Task: estimate the PBEsol+DMFT result for AlNiRuTi (F-43m).
Answer: largest long-lived d-shell local moment in the paramagnetic state 0.126 Bohr magnetons, maximum equal-time d-shell moment 1.553 Bohr magnetons and QP mass enhancement 1.255

Q: What does PBEsol+DMFT give for Pd4SO3 (I-42m)?
A: The largest long-lived d-shell local moment in the paramagnetic state is 0.029 Bohr magnetons, the maximum equal-time d-shell moment is 0.897 Bohr magnetons and the QP mass enhancement is 1.127.

Task: estimate the PBEsol+DMFT result for Cr2Mn (Cmcm) (+1.6% biaxial strain in the (010) plane).
Answer: largest long-lived d-shell local moment in the paramagnetic state 0.500 Bohr magnetons, maximum equal-time d-shell moment 2.049 Bohr magnetons and QP mass enhancement 1.424

Task: estimate the PBEsol+DMFT result for Sn3Co2Mn (Cmmm) (under biaxial strain of +2% in the (100) plane).
Answer: largest long-lived d-shell local moment in the paramagnetic state 3.033 Bohr magnetons and maximum equal-time d-shell moment 3.274 Bohr magnetons